Task: estimate the LAK result for SnSi2Ge5 [P-42m] (remark: doubtful: it includes the strain energy of another functional's geometry).
Answer: enthalpy of mixing ΔH_mix from the P4̄3m end members Si₃Ge₅ and Sn₃Ge₅ 39.94 meV/atom